PET-OMat-S (machine-learned potential) gives TiV₅CrMo [Immm] a mixing enthalpy with respect to I4/mmm TiV₅Mo₂ and I4/mmm TiV₅Cr₂ of 8.957 meV atom⁻¹.